DFT results

compound  space group  system  method  remark  C$_Q$(⁶⁹Ga) [MHz]
wurtzite GaN  P63mc  As on N's site next to P on N's site, charge +1, spin 1/2, about C1 symmetry, nucleus: Ga with 2 N at 1.87 Å, 1 P at 2.23 Å and 1 As at 2.30 Å, 2.3 Å from the atom with the most spin  DD-PBE0 on HSE06 geometries  the sign means little, as η is near 1  37.9